Simulation summary

MgNiZn in Imma, at 12 GPa by r2SCAN => density of states within about 0.2 eV of the Fermi level 0.388 states/eV per atom